DFT results

[PET-OMAD-S (machine-learned potential)] AlGaSTeSe [No. 1], P1 site ordering, fraction of unlike pairs = 36%: total energy minus that of the P1 configuration in which 71% of pairs are unlike = 0.032 meV per atom
[HISS] SnAg2GeSi2P6 [No. 1], P1 site ordering, fraction of unlike pairs = 57% (remark: doubtful: it includes the strain energy of another functional's geometry): total energy minus that of the P1 configuration in which 71% of pairs are unlike = 1.018 meV per atom